DFT results

With r2SCAN+rVV10, we obtain for the reaction Hf* + F* + Ga(NMe2)3(g) → Hf(NMe2)* + GaF(NMe2)2(g) at a top Hf atom (originally bonded to 6 F) on HfF4(100) (1.52 nm² cell) (remark: not checked against measurements) a ligand uptake energy (negative = exothermic) of -0.05 eV.
With a collision-limit estimate on CCSD(T)//PBE0-D3(BJ), we obtain for the gas-phase reaction Si(OH)(OMe)3 → Si(OH)(OMe)2 + OMe (remark: not checked against measurements) an upper limit of log10 k∞ (k∞ in s⁻¹) at 200 °C of -38.4, an upper limit of log10 k∞ (k∞ in s⁻¹) at 300 °C of -28.3 and an upper limit of log10 k∞ (k∞ in s⁻¹) at 400 °C of -21.2.
With HSE, we obtain for an aluminum-vacancy complex in diamond cubic silicon (charge -1, spin 1, about D3d symmetry, nucleus: Si with 3 Si at 2.35 to 2.41 Å and 1 Al at 2.76 Å, with the most spin, mean of 6 alike) (remark: the ground state is unsure; the isotropic part lacks core polarization) a smallest-magnitude principal value of the ²⁹Si hyperfine tensor of -77.0 MHz, an intermediate-magnitude principal value of the ²⁹Si hyperfine tensor of -77.4 MHz and a largest-magnitude principal value of the ²⁹Si hyperfine tensor of -109 MHz.
With ωB97X-D3(BJ), we obtain for gaseous TiH2F2 (name: difluorodihydridotitanium) a ZPE of 0.462 eV, a lowest harmonic frequency of 187 cm^-1 and a largest harmonic wavenumber of 1869 cm^-1.